DFT results

CsRuO3 (R-3m) by SevenNet-l3i5 (machine-learned potential) -> B$_{0}$ 33 GPa